Simulation summary

| crystal | symmetry | system | functional | band gap (+) or band overlap (−) of the band structure used, in HSE06 with SOC [eV] |
|---|---|---|---|---|
| orthorhombic RhGeTe | Pbca, no. 61 | temperature: 600, bands: hse06, doping: 21 | r2SCAN's bands fitted to HSE06's (with spin-orbit coupling) | 0.64 |
| rhombohedral AuOCl | R-3, no. 148 | temperature: 600, bands: hse06, doping: 21 | r2SCAN's bands fitted to HSE06's (with spin-orbit coupling) | 2.50 |
| rhombohedral Li3Ti3Ta2Co5Ge5 | R3m, no. 160 | temperature: 600, bands: hse06, doping: 21 | r2SCAN's bands fitted to HSE06's (with spin-orbit coupling) | 1.67 |
| tetragonal V2O5 | P4_2/mbc, no. 135 | temperature: 900, bands: hse06, doping: 19 | r2SCAN's bands fitted to HSE06's (with spin-orbit coupling) | 2.74 |
| rhombohedral Bi4CuSnIr7Te3Se8 | R3, no. 146 | temperature: 600, bands: hse06, doping: 19 | r2SCAN's bands fitted to HSE06's (with spin-orbit coupling) | 0.86 |
| cubic AgCu3O2 | I4_132, no. 214 | temperature: 600, bands: hse06, doping: 21 | r2SCAN's bands fitted to HSE06's (with spin-orbit coupling) | 1.56 |
| orthorhombic Mg3BiSb5 | I2_12_12_1, no. 24 | temperature: 900, bands: hse06, doping: 19 | r2SCAN's bands fitted to HSE06's (with spin-orbit coupling) | 1.09 |
| cubic Ca2ReAgH6 | Fm-3m, no. 225 | temperature: 600, bands: hse06, doping: 21 | r2SCAN's bands fitted to HSE06's (with spin-orbit coupling) | 1.78 |
| Cs2NiTe2 | Pnnm | - | r2SCAN's bands fitted to HSE06's (with spin-orbit coupling) | 1.68 |
| hexagonal WSi2 | P6_222, no. 180 | - | r2SCAN's bands fitted to HSE06's (with spin-orbit coupling) | 0.41 |
| Ag3Sn2Ge3P6 | I-43m | temperature: 300, bands: hse06, doping: 18 | r2SCAN's bands fitted to HSE06's (with spin-orbit coupling) | 0.49 |
| orthorhombic Sn3Ge | Pmn2_1, no. 31 | temperature: 300, bands: hse06, doping: 20 | r2SCAN's bands fitted to HSE06's (with spin-orbit coupling) | -0.07 |
| tetragonal LiAuGa2Te4 | I-42m, no. 121 | temperature: 600, bands: hse06, doping: 19 | r2SCAN's bands fitted to HSE06's (with spin-orbit coupling) | 0.73 |
| LaSb | P-6m2 | - | r2SCAN's bands fitted to HSE06's (with spin-orbit coupling) | 0.04 |
| tetragonal Cu3O | P4_2/nnm, no. 134 | temperature: 600, bands: hse06, doping: 21 | r2SCAN's bands fitted to HSE06's (with spin-orbit coupling) | 0.95 |
| rhombohedral BiCuTe2 | R3m, no. 160 | temperature: 300, bands: hse06, doping: 20 | r2SCAN's bands fitted to HSE06's (with spin-orbit coupling) | 0.02 |
| orthorhombic SrCdO2 | Pmmn, no. 59 | - | r2SCAN's bands fitted to HSE06's (with spin-orbit coupling) | 2.90 |
| cubic Cs2MgHgBr6 | Fm-3m, no. 225 | temperature: 600, bands: hse06, doping: 21 | r2SCAN's bands fitted to HSE06's (with spin-orbit coupling) | 1.63 |
| tetragonal Zr2FeNiSb2 | I-42d, no. 122 | temperature: 600, bands: hse06, doping: 21 | r2SCAN's bands fitted to HSE06's (with spin-orbit coupling) | 0.91 |
| trigonal Li2LaScCd2Sb4 | P-3m1, no. 164 | temperature: 300, bands: hse06, doping: 20 | r2SCAN's bands fitted to HSE06's (with spin-orbit coupling) | 0.13 |
| tetragonal Ag2AuGe2Si3P6 | I-42m, no. 121 | temperature: 900, bands: hse06, doping: 19 | r2SCAN's bands fitted to HSE06's (with spin-orbit coupling) | 0.77 |
| AgP3Se6 | C2 | - | r2SCAN's bands fitted to HSE06's (with spin-orbit coupling) | 1.38 |
| rhombohedral ScRhSe3 | R3c, no. 161 | temperature: 600, bands: hse06, doping: 21 | r2SCAN's bands fitted to HSE06's (with spin-orbit coupling) | 0.41 |
| monoclinic HgGeS | P2_1/m, no. 11 | temperature: 600, bands: hse06, doping: 20 | r2SCAN's bands fitted to HSE06's (with spin-orbit coupling) | 0.06 |
| rhombohedral Tl3GeTe3 | R-3, no. 148 | temperature: 600, bands: hse06, doping: 19 | r2SCAN's bands fitted to HSE06's (with spin-orbit coupling) | 1.18 |
| hexagonal SrNiO3 | P6_3/mmc, no. 194 | temperature: 600, bands: hse06, doping: 21 | r2SCAN's bands fitted to HSE06's (with spin-orbit coupling) | 3.02 |
| monoclinic TiSe3 | P2_1/m, no. 11 | - | r2SCAN's bands fitted to HSE06's (with spin-orbit coupling) | 0.46 |
| BiTe | P-3m1 | - | r2SCAN's bands fitted to HSE06's (with spin-orbit coupling) | -0.05 |
| cubic Cu4ZrSe4 | P-43m, no. 215 | temperature: 300, bands: hse06, doping: 19 | r2SCAN's bands fitted to HSE06's (with spin-orbit coupling) | 2.51 |
| orthorhombic Cs2PtTe2 | Immm, no. 71 | temperature: 600, bands: hse06, doping: 21 | r2SCAN's bands fitted to HSE06's (with spin-orbit coupling) | 1.74 |
| hR24-WB3 | R-3m, no. 166 | temperature: 600, bands: hse06, doping: 20 | r2SCAN's bands fitted to HSE06's (with spin-orbit coupling) | -1.16 |
| cubic PtAs2 | Pa-3, no. 205 | - | r2SCAN's bands fitted to HSE06's (with spin-orbit coupling) | 0.64 |